Calculated properties

formula & functional & remark & formation energy referenced to gas-phase CH4, H2O and H2 [eV] \\
\hline
CH3CHC(O)CHCCHCHC adsorbed on the Ru(0001) surface & RPBE//rev-vdW-DF2 & the same calculation in rev-vdW-DF2 missed its lab check & 9.64 \\